{"compound": "Sr3Co2O5Br2", "space_group": "C2", "method": "HSE06+D3", "E_form [eV/atom]": -2.18}
{"compound": "Na10Ni7Al12O36", "space_group": "C2/m, #12", "method": "DFT-r2SCAN", "E_form [eV/atom]": -2.29}
{"compound": "U5Co3Ni", "space_group": "P3m1, #156", "system": "(01-13) surface plane", "method": "DFT-r2SCAN", "surface energy γ [J/m^2]": 1.70}
{"compound": "NaMgAlIrO6", "space_group": "C2, #5", "method": "r2SCAN+rVV10", "calculated minimum direct energy gap [eV]": 0.84}
{"compound": "Na8LiV4Mn3H24", "space_group": "Pm-3m, #221", "method": "r2SCAN+rVV10", "mass density [g/cm3]": 2.39, "energy above the convex hull of competing phases [meV per atom]": 28, "E_coh [eV/atom]": 2.65, "DOS at the Fermi level [per eV per atom]": 0.06}
{"compound": "SrMnGeO5", "space_group": "P212121, #19", "method": "r2SCAN+U", "E_form [eV/atom]": -2.11}
{"compound": "Zn5O4", "space_group": "P1, #1", "method": "DFT-r2SCAN", "total magnetic moment per atom [μ_B/atom]": 0.00}
{"compound": "VCrGe2", "space_group": "P21/c, #14", "method": "DFT-r2SCAN", "maximum local magnetic moment [μ_B]": 2.40, "magnetisation μ0M [T]": 0.00, "magnitude of the spin polarisation P at the Fermi energy [%]": 0.00}